Computed values

rev-vdW-DF2 run on H–Si(100)(2×1) with one Si–H bond per dimer atom, band of the antisymmetric Mo-O stretch of O bonded to Mo (one mode per cell) at the reacting site after the step Si-H* + MoO2Cl2 → Si-MoO2Cl* + HCl, simulation cell of 1.2 nm² (remark: the product may have lower forms) finished: mean length of the stretching bonds = 1.703 Å
GGA-PBEsol run on SiO2(101) (α-cristobalite, 4.9 NH2/nm²), band of the symmetric N-H stretch of weakly hydrogen-bonded NH2 bonded to Si (one mode per cell) at the reacting site before the step N-H* + SiMe3(NMe2) → N-SiMe3* + HNMe2, simulation cell of 1.6 nm² (remark: one of several forms of this termination) finished: mean length of the stretching bonds = 1.031 Å